LAK ΔSCF on r²SCAN geometries predicts that a Ti atom (bonded to 4 N at 2.00 to 2.09 Å, 1 F at 2.27 Å and 1 O at 2.29 Å; bonded to the added F; in the electrode's outer plane) at F on N's site (in the electrode's outer plane) in a stack of TiN(001)–monoclinic HfO2(010)–TiN(001) sandwich structure (remark: atoms' shifts narrowly missed their lab check; one small model of the interface; the stack has a lower, rebuilt form) has a Ti 2p core-level shift relative to the same atom in the defect-free structure of -0.21 eV.
RPBE//r²SCAN+rVV10 predicts that the reaction SiH(NMe2)3 → SiH(NMe2)2* + NMe2* (dissociative adsorption) on bare anatase TiO2(101) (1.16 nm² cell) (remark: r2SCAN+rVV10 missed its lab check on barriers) has a transition-state energy above the adsorbed reactants of 0.83 eV, a transition-state energy relative to the separated reactants of 1.55 eV, an activation energy of the backward reaction of 0.85 eV and an overall kinetic barrier (largest E_later − E_earlier over all pairs of states) of 1.55 eV.
harmonic transition-state theory on optB88-vdW//rev-vdW-DF2 gives the reaction Rh(acac)(CO)2* → Rh(acac)(CO)* + CO* on Rh(211) precovered with 7.9 O per nm² (1.78 nm² cell, acac: acetylacetonate) (remark: the same calculation in rev-vdW-DF2 missed its lab check on clean surfaces' barriers; the surface itself rearranges; may be too fast, as any rise to the separated fragments isn't counted) a log10 of the forward rate coefficient in s⁻¹ at 200 °C of 1.2, a log10 of the forward rate coefficient in s⁻¹ at 300 °C of 3.0 and a log10 of the forward rate coefficient in s⁻¹ at 400 °C of 4.4.
DFT (r2SCAN) gives N_{O} in sapphire (Al2O3) (spin-polarized, total moment 0 μB at charge state +1 and 1 μB at charge state 0) (remark: the spin is unsure; a lower electronic state was found; such energies were too low in their lab check) a vertical optical emission energy, conduction band to defect, charge +1 before capture of 2.30 eV and a Franck-Condon photoionization energy for hole release from charge +1 of 4.86 eV.
rev-vdW-DF2 gives the reaction AlH(CH3)2* → Al(CH3)2* + H* on Al-terminated γ-TiAl(110) precovered with 7.3 Br per nm² (surface cell area 1.37 nm²) (remark: this method missed its lab check on clean surfaces' barriers; the surface itself rearranges; the layer has a lower arrangement that the search missed; the barrier may be too high, as the path starts above the reactants' lowest state; the saddle has no imaginary mode on a rigid slab; may include a further rebuilding of the surface) a forward activation barrier from the adsorbed reactant of 0.95 eV.
r²SCAN-D4//ωB97X-D3(BJ) gives the protolytic elimination of H2 from AlH(CH3)2 + PH3 to form Al(CH3)2(PH2) in the gas phase an enthalpy of reaction at 298 K of -44.4 kJ mol⁻¹.
HSE06 ΔSCF on r²SCAN+rVV10 geometries gives a surface Si atom (bonded to 3 N, and to N of the adsorbate; 0.3 Å below the adsorbate-free surface's top heavy atom) beside intact adsorbed N2O on adsorbate-free β-Si3N4(0001) (areal coverage of 0.67 per square nanometer) (remark: its lab check passed, but had no case like this; the surface is metastable, as it has a lower form) a Si 2p3/2 binding energy (referenced to the vacuum level of the adsorbate-free surface, calibrated to one measured line) of 107.50 eV and a ΔEB(Si 2p3/2) relative to the substrate line of 0.69 eV.
RPBE//rev-vdW-DF2 gives the reaction Ni(Me-amd)* → Ni* + Me-amd* on Al-terminated NiAl(100) (Me-amd: N,N'-dimethylacetamidinate) (remark: an earlier saddle may be higher) a forward activation barrier from the adsorbed reactant of 0.50 eV.
DFT (PBEsol) predicts that a supported Zn_4 cluster on bare RuO2(110) (minimum-energy configuration found, non-reacted with the surface) (remark: the same calculation in r2SCAN+rVV10 missed its lab check; the slab's magnetism may be an artefact) has an energy gain per atom on clustering of isolated adatoms (positive if clustering is favourable) of 0.48 eV, a binding energy of one atom to the rest of the adsorbed cluster, relative to an isolated adatom (positive if bound) of 0.53 eV, a formation energy per atom with respect to bulk metal of -0.09 eV, a per-atom atomization energy of the supported cluster, to free atoms and the bare surface of 1.68 eV and an E_frag (2 + 2 atoms, fragments adsorbed) of -0.44 eV.
HSE06-D3(BJ)//r²SCAN+rVV10 predicts that the reaction La(CF3COO)2* + F* → La vacancy + LaF(CF3COO)2(g) at a top La atom (originally bonded to 9 F) on LaF3(0001) slab (1.33 nm² surface cell) (remark: not checked against measurements) has a desorption energy of the volatile etch product of 6.03 eV.
r²SCAN+rVV10 gives a single Zn adatom on monolayer WS2 (remark: this method missed its lab check on barriers) a ΔE_hop, easy direction of 0.015 eV.
HSE06 ΔSCF on r²SCAN geometries predicts that an O atom (neighbours Ga at 1.85 Å (which has 4 O), Ga at 1.95 Å (5 O), In at 2.10 Å (5 O); 2.66 Å from the defect) at an O vacancy (charge 0; the missing O was bonded to 3 In and 1 Ga; nearest metals Ga at 1.6 Å, In at 1.8 Å, In at 2.6 Å, In at 2.7 Å and Ga at 3.2 Å) in amorphous In-Ga-Zn-O (In:Ga:Zn = 1:4:1) (remark: not checked against measurements; a learned potential made the glass) has an EB(O 1s) − ⟨EB(O 1s, defect-free film)⟩ of 0.14 eV.
DFT (r2SCAN) predicts that a Ga atom (neighbours O at 1.81, 1.84 and 1.92 Å; H at 1.63 Å; nearest metal Zn at 2.95 Å; 1.63 Å from the defect) at an O vacancy with one H 4.1 Å away (charge +1; as H on metal; the missing O was bonded to 2 Ga and 1 Zn; the metals nearest to the vacant site are Zn at 2.0 Å, Ga at 2.5 Å, Ga at 3.3 Å, In at 3.6 Å and In at 3.7 Å) in InGaZnO4 (amorphous, low density, 4.75 g/cm³) (remark: not checked against measurements; a learned potential made the glass; includes a lasting rearrangement of the glass; without the cell's charged background, about 0.2 eV higher per unit of positive charge; with the core hole its sign may differ) has an initial-state Ga 1s core-level shift (CLS) from the mean Ga binding energy in the defect-free film of 0.68 eV and an initial-state ΔBE(Ga 1s) vs. the same atom without the defect of 0.42 eV.
DFT (r2SCAN) predicts that an N vacancy with added H near the interface of Al2SiO5 on GaN(0001) (1.5 Å into the GaN from interface 1, the Ga face, (0001), of GaN against Al2SiO5) (remark: one site in one model; the passivant doesn't stay bonded at the defect; its depth differs with its charge; this method missed its lab check) has an O–H separation at charge state +4 of 0.992 angstrom, a harmonic O-H bond-stretching frequency, q = +4 of 3245 cm-1, an anharmonic O-H stretch LVM frequency, charge state +4 of 2923 cm-1, a harmonic O–²H stretching frequency, charge state +4 of 2363 cm-1 and an anharmonic O-D LVM wavenumber, q = +4 of 2195 cm-1.
RPBE + transition-state theory with a kT/h prefactor predicts that an intact Si-O bond near the interface of m-HfO2(001) on amorphous SiO2 (0.6 Å into the amorphous SiO2 from interface 1, total charge 0, reaction: Si-O + HF → Si-F + H-O) (remark: one path at one site in one model; the bonds that change differ from those named; an end point may not be fully relaxed; the path dips below its end; not checked against measurements) has a log10 of the backward rate constant in s⁻¹, including ZPE correction, at 125 °C of -0.3 and a log10 of the backward rate constant in s⁻¹, including ZPE correction, at 400 °C of 5.3.
HISS gives Pd on Sn's site in rutile SnO2 (P42/mnm) (net spin 0 μB at charge 0 and 1 μB at charge -1) (remark: such values missed their lab check) a PL band width W(0 K) for hole capture by the -1 state of 0.60 eV.
rev-vdW-DF2 predicts that CH2CCH2/Si-covered δ-Ni2Si(100) (b < a < c, Ni-terminated, 7.6 Si/nm²) (surface cell area 1.05 nm²) has a nearest surface Si distance from adsorbate C of 1.90 angstrom, a nearest surface Ni distance from adsorbate C of 2.06 angstrom, a length of the longest C-H bond within the adsorbed species of 1.10 angstrom and a longest C–C bond in the adsorbed species of 1.51 angstrom.
DD-r²SCAN predicts that interstitial N in bixbyite In2O3 (Ia-3) (net spin 0 μB at charge +3 and 1 μB at charge +2) has a triple donor level (3+/2+) above Ev of 1.28 eV and a triple donor level (3+/2+) below Ec of 2.24 eV.
DFT (r2SCAN) predicts that an O atom (bonded to 2 Ga and 1 Zn; 2.55 Å from the defect) at an O vacancy (charge +2; the missing O was bonded to 3 Ga and 1 Zn; nearest metals Ga at 2.4 Å, Ga at 2.4 Å, Ga at 2.5 Å, Zn at 2.7 Å and Zn at 3.0 Å) in a-GaZnO (Ga:Zn = 2:1) (remark: not checked against measurements; a learned potential made the glass; includes a lasting rearrangement of the glass; without the cell's charged background, about 0.2 eV higher per unit of positive charge; with the core hole its sign may differ) has an initial-state O 1s core-level shift (CLS) from the mean O binding energy in the defect-free film of 0.65 eV and an initial-state ΔBE(O 1s) vs. the same atom without the defect of 0.74 eV.
r²SCAN with a full core hole predicts that an O atom (neighbours Zn at 1.92 Å (which has 4 O), Zn at 2.00 Å (4 O), In at 2.05 Å (6 O)) in amorphous In-Ga-Zn-O (In:Ga:Zn = 2:1:2) (pristine, quenched model 7, 1 eV broadening, energies calibrated against the measured ZnO peak) (remark: not checked against measurements; a learned potential made the glass) has an O K-edge XANES peak height (absolute cross section, peak 1 of 4) of 0.70 Mb, an O K-edge XAS intensity at the top of peak 2 of 4 (as a cross section) of 0.69 Mb, an O K-edge XANES intensity at the top of peak 3 of 4 (as a cross section) of 0.70 Mb and an O K-edge NEXAFS peak height (absolute cross section, 4th of 4 peaks) of 0.55 Mb.
DFT (r2SCAN) gives a near-interfacial O vacancy in the am-Al2O3/ZnO(11-20) heterostructure (0.5 Å from interface 1 on the ZnO side, at a site with 1 Al and 3 Zn nearest neighbours) (remark: one site in one model; the same calculation in HSE06 missed its lab check) a Fermi level position above the ZnO VBM where the stable charge state changes between +2 and 0 of 1.15 eV.
HISS gives a Zr_{Si}-H_{i} pair in alpha-quartz SiO2 (P3_221) (spin-polarized, total moment 0 μB at charge state +1 and 1 μB at charge state 0) (remark: one charge is never the lowest (negative U); such values missed their lab check) a vertical optical emission energy, conduction band to defect, charge +1 before capture of 1.23 eV, a vertical absorption energy for exciting an electron from the defect at charge 0 to the conduction band of 4.02 eV, an Eem for hole capture at q = 0 (vertical, if radiative) of 4.95 eV and a Franck-Condon photoionization energy for hole release from charge +1 of 7.74 eV.
binary-encounter-Bethe (BEB) theory on Hartree-Fock orbitals with an ωB97M-V threshold predicts that gaseous InF3(OMe2) (name: (dimethyl ether)trifluoroindium) (remark: this method missed its lab check) has a maximum total electron-impact ionization cross section of 12.5 Å².
BEEF-vdW on rev-vdW-DF2 geometries gives an ordered monolayer of the thiol C8H18S (R-SH → RS* + H*, R = octyl, H* on a surface anion) on uncovered (0001) surface of the hexagonal phase of La2O3 (remark: this kind of calculation missed its lab check; at one density or more, includes a rearrangement of the surface) a molecular areal density of lowest energy per molecule (candidates 2.99, 3.74 and 4.99) of 3.74 molecules/nm².
DFT (r2SCAN) gives ordered P-for-Ge substitution (1 per 16 Ge sites) in Ge (Fd-3m) (cell formula Ge15P, SG R3m, charge 0, tensile axis [111], other σij = 0) (remark: not checked against measurements; earlier instabilities weren't tested) a tensile σ_ideal (first true-stress peak) of 12.4 GPa, a critical engineering strain εc at peak tensile stress of 17.5 % and a relative change in theoretical tensile strength σth vs. the pure host of -15.0 %.
r²SCAN+rVV10 gives the band of the rock of CH3 bonded to N (the highest in wavenumber of 3 such; one mode per cell) at the reacting site before the step SiMe3* → SiMe2* + Me* (earlier: SiMe3(NMe2) dissociates at its bond to NMe2) on bare Ir(111) (1.0 nm² cell) a contrib. of named motion to band of 74 %.
DFT (r2SCAN) predicts that an O atom (bonded to 4 In; 2.99 Å from the defect) at an O vacancy holding one H (charge +1; as H on metal; the missing O was bonded to 3 In and 1 Zn; nearest metals In at 2.1 Å, In at 2.2 Å, Zn at 2.2 Å, In at 2.4 Å and Ga at 2.9 Å) in amorphous In-Ga-Zn oxide (In:Ga:Zn = 3:1:1) (remark: such values missed their lab check; a learned potential made the glass) has an oxygen-17 quadrupolar coupling C_Q of 3.66 MHz and a quadrupolar asymmetry parameter ηQ of 0.31.
r²SCAN+rVV10//rev-vdW-DF2 predicts that the reaction AlH3(N(CH3)3)* → AlH3* + N(CH3)3* on Al/Ir-terminated IrAl(110) precovered with 15.6 Ir per nm² (surface cell area 1.02 nm²) (remark: the same calculation in rev-vdW-DF2 missed its lab check on clean surfaces' barriers; no saddle, and the path may rise further) has an energy of the highest point on the proposed path relative to the gas-phase reactant of -2.52 eV.
PBEsol on HSE06 geometries gives Ti on Ge's site in alpha-quartz GeO2 (P3121) (charge +1, spin 1/2, about C1 symmetry, nucleus: O with 1 Ge at 1.76 Å and 1 Ti at 1.77 Å, 2.89 Å from the atom with the most spin) (remark: a lower, rearranged state exists) an isotropic part of the ¹⁷O hyperfine tensor of -4.62 MHz, a ¹⁷O dipolar hyperfine coupling T (A∥ = a_iso + 2T) of -12.2 MHz, a ¹⁷O quadrupole coupling constant of -3.95 MHz and a ∫(ρ↑ − ρ↓) dV over the atom's Voronoi cell of 0.080 electrons.
r²SCAN+rVV10 gives the band of the Si-H stretch of SiH bonded to three Si (5 modes per cell) at the reacting site before the step Si-H* + Ir(acac)3 → Si-Ir(acac)2* + Hacac on Si(100)-(2×1), with one H on each dimer atom (1.2 nm² cell) an intensity-weighted mean harmonic frequency of 2157 cm-1, an anharmonic frequency (Morse estimate) of 2076 cm-1 and a harmonic freq. (deuterated, H → D) of 1551 cm-1.
PBEsol on r²SCAN+rVV10 geometries predicts that a vacancy of O at the head-to-tail 90° domain wall on (011) in polar orthorhombic (Pca21) HfO2 (a twin that exchanges b and c, by the operation (a,c,b), charge 0, defect at (0.25, 0.75, 0.25) of the non-polar parent's cell, O site 3-fold in one domain and 4-fold in the other, one defect per 74 Å² of wall, wall moving with oxygen staying in its cation tetrahedron) (remark: not checked against measurements) has an intrinsic domain-wall motion barrier (no defect) for the same wall area of 0.079 eV.
r²SCAN with HSE06 band edges predicts that Ru_{i} in ZrSiO4 (I4_1/amd) (remark: a lower state may be missing; less sure for a partly filled d or f shell; a charge may not be stable; the host's gap may be too narrow) has a double donor level (2+/+) above Ev of 3.96 eV, a double donor level (2+/+) below Ec of 2.49 eV, a donor level (+/0) above Ev of 4.08 eV and a donor level (+/0) below Ec of 2.37 eV.